First-principles data

formula, symmetry, functional, density of states N(E) averaged over approximately EF ± 0.2 eV [states/eV per atom]
In6GaSb, P-6m2, rev-vdW-DF2, 0.537